Simulation summary

monoclinic Y2MoO6(010)/rhombohedral Ga2O3(01-12) was studied in r²SCAN+rVV10, where its work of separation equals 2.16 J/m², its shortest distance across equals 1.83 Å and its interface dipole equals 0.41 eV. Within a dielectric-dependent hybrid + spin-orbit coupling, the β-(In0.125Ga0.875)2O3–β-Al0.25In0.25Ga1.5O3 heterointerface, coherently strained to (010)-oriented β-Ga2O3 is found to have an electron barrier from the first layer into the second of 0.217 eV, a calculated first layer's gap of 4.846 eV and a calculated second layer's gap of 5.016 eV. Within r²SCAN+rVV10, orthorhombic Pd3Te2(010)/orthorhombic Sb2S3(101) (remark: this method failed a lab check: work of separation) is found to have a work of separation of 0.72 J/m². Within dielectric-dependent PBE0, the Sr0.8Si0.2O1.2/Si interface (remark: a learned potential made the glass; this method failed its lab check) is found to have a calculated insulator gap of 5.088 eV. Within HSE06 + spin-orbit coupling, the InAs–In0.125Al0.875As0.3125Sb0.6875 heterointerface, coherently strained to (110)-oriented InAs is found to have an electron barrier from the first layer into the second of 1.344 eV, a hole barrier from the first layer into the second of -0.160 eV, a calculated first layer's gap of 0.300 eV and a calculated second layer's gap of 1.483 eV. tetragonal CuInS2(103)/tetragonal AgAlS2(103) was studied in r²SCAN+rVV10, where its work of separation equals 1.71 J/m², its shortest distance across equals 2.27 Å and its interface dipole equals -0.75 eV. Within r²SCAN+rVV10, Pm-3m RuAl(110) on P63/mmc Cd(0001) is found to have a work of separation of 2.24 J/m², a shortest distance across of 2.69 Å and a contact potential of 0.97 eV. In the lab, Pt on HfO2 shows a Schottky barrier for electrons of 3.3 eV (film, from band gap minus valence band offset, XPS). Within r²SCAN+rVV10 with HSE06 band edges, the interface between Pt(111) and HfO2(110) (polar orthorhombic hafnia type) is found to have an electron barrier of 3.49 eV. Within r²SCAN with HSE06 band edges, Lu3Si5 on Si(001), with segregated Be (remark: this method failed its lab check) is found to have an electron barrier of 0.03 eV and a hole barrier of 1.09 eV. Within r²SCAN+rVV10, the interface between CuAu(101) and Si-terminated X1 oxyorthosilicate-type La2SiO5(010) is found to have a spacing of 2.06 Å. Ca on AlGaN2(0001) was studied in r2SCAN meta-GGA, where its interface energy equals 0.29 J/m². Within r2SCAN meta-GGA, Te impurity at the As site of the TiN(001)/In0.5Ga0.5As(001) heterointerface (1.44×10¹⁴ per cm²) (remark: an idealized interface; this method failed its lab check on Si and Ge) is found to have an energy relative to the main interface site (in place of As, in the interior of In0.5Ga0.5As) of 1.14 eV, an energy relative to the main interface site (in place of As, in the seventh atomic layer of In0.5Ga0.5As) of 1.02 eV, an energy relative to the main interface site (in place of As, in the third atomic layer of In0.5Ga0.5As) of 0.79 eV and an energy relative to the main interface site (in place of As, in the first atomic layer of In0.5Ga0.5As) of 0.00 eV.